Calculated properties

LDA run on MnReS4 in P-1, atomically thin sheet, thickness 1 layer finished: cleavage energy = 0.3 J/m²